Calculated properties

When orthorhombic CdHg<sub>2</sub>STe<sub>2</sub>(100) surface [Imm2] (film 6.7 angstroms in thickness) is calculated with DFT (PBEsol), the surface energy is 0.25 J/m².

We ran DFT (r2SCAN) on monoclinic NaRuPb<sub>2</sub>O<sub>6</sub>(001) surface [P2<sub>1</sub>/c] (film 8.1 angstroms in thickness) (remark: doubtful: the cells may differ in a second way, such as a distortion that only some of them made, so their differences needn't come from the stated change) and found that its surface energy is 0.60 J/m².

When tetragonal SrGaN(100) surface [P4/nmm] (film 7.5 angstroms in thickness) is calculated with WC (remark: doubtful: it includes the strain energy of another functional's geometry), the surface energy is 0.96 J/m².

We ran PET-MAD-S 1.6 (machine-learned potential) on trigonal Ta<sub>2</sub>NbSiC<sub>4</sub>(11-20) surface [P3m1] (film 6.6 angstroms in thickness) and found that its surface energy is 2.20 J/m².

When monoclinic Sr<sub>2</sub>ZnPBi(010) surface [P2<sub>1</sub>/m] (film 6.7 angstroms in thickness) is calculated with PBEsol+D3(BJ) (remark: doubtful: it includes the strain energy of another functional's geometry), the surface energy is 1.01 J/m².

We ran DFT (r2SCAN) on orthorhombic ordered Ta<sub>0.5</sub>Nb<sub>0.5</sub>W<sub>3</sub>(010) surface [Imm2] (film 9.0 angstroms in thickness) and found that its surface energy is 3.29 J/m².

When trigonal TaWMo<sub>2</sub>P<sub>4</sub>(11-20) surface [P3m1] (film 6.4 angstroms in thickness) is calculated with r2SCAN+SOC (remark: doubtful: it includes the strain energy of another functional's geometry), the surface energy is 2.51 J/m².

We ran PET-OMat-S (machine-learned potential) on orthorhombic Co<sub>5</sub>NiGa<sub>6</sub>(010) surface [Cmmm] (film 12.0 angstroms in thickness) and found that its surface energy is 1.23 J/m².

When the (10-11) surface of La4Ga2Al [R-3m] (8.8 Å film) is calculated with DFT (PBEsol), the surface energy is 0.94 J/m².

When cubic TiPdNiSn(110) surface [F-43m] (film 11.0 angstroms in thickness) is calculated with DFT (r2SCAN), the surface energy is 1.43 J/m².

When tetragonal Ta<sub>4</sub>NiP(101) surface [P4/mcc] (film 5.7 angstroms in thickness) is calculated with DFT (PBEsol), the surface energy is 2.80 J/m².

When tetragonal TiGeO<sub>4</sub>(100) surface [I-4m2] (film 3.7 angstroms in thickness) is calculated with r2SCAN+SOC (remark: doubtful: it includes the strain energy of another functional's geometry), the surface energy is 0.75 J/m².

We ran hybrid DFT (HSE06) on the (10-10) surface of Sc4RhCu2Ga [R-3m] (5.3 Å film) (remark: doubtful: it includes the strain energy of another functional's geometry) and found that its surface energy is 1.58 J/m².

We ran DFT (r2SCAN) on orthorhombic Y<sub>2</sub>AgSe(110) surface [Cmcm] (film 11.7 angstroms in thickness) and found that its surface energy is 1.18 J/m².

When tetragonal Nb<sub>4</sub>ZnSi(101) surface [P4/mcc] (film 3.9 angstroms in thickness) is calculated with PET-OMAD-S (machine-learned potential), the surface energy is 2.27 J/m².

We ran rev-vdW-DF2 on monoclinic Sr<sub>2</sub>Bi<sub>2</sub>O<sub>2</sub>Se<sub>3</sub>(010) surface [C2/m] (film 6.1 angstroms in thickness) (remark: doubtful: it includes the strain energy of another functional's geometry) and found that its surface energy is 0.92 J/m².